rMS-RPBEl gives Ta₃Mo₃Si₈ in Amm2, no. 38 (remark: doubtful: it includes the strain energy of another functional's geometry) a mixing energy relative to Mo₃Si₄ and Ta₃Si₄ in the I4/mmm structure of 2.878 meV atom⁻¹.